First-principles data

## MgBe4S5 (C2)
r2SCAN results
net magnetic moment μ: 0.00 μB per atom

## VReO6 (C2)
HSE06 results
net magnetic moment μ: 0.00 μB per atom